crystal & space group & theory & effective mass of electrons at an angle of 21° to [11$\bar{1}$] [m_e] & effective mass of electrons at an angle of 13° to [1$\bar{1}$$\bar{1}$] [m_e] & effective mass of electrons at an angle of 21° to [101] [m_e] \\
\hline
C24H20Mn3N10O10 & P-1 & r2SCAN+rVV10 & 3.9 & 7.2 & 32 \\